Calculated properties

Crystal & Space group & Theory & Result \\
\hline
Fe4Co6MnNi5 & Fmmm & PBE & mean distance from Mn to its 12 nearest neighbours 2.529 Å \\
MnFe2Co2Ni7 & #10 & r2SCAN & mean distance from Mn to its 12 nearest neighbours 2.513 Å; mean distance from Fe to its 12 nearest neighbours 2.486 Å \\
Fe4MnPdPt2Ni8 & #42 & PBEsol & mean distance from Mn to its 12 nearest neighbours 2.570 Å \\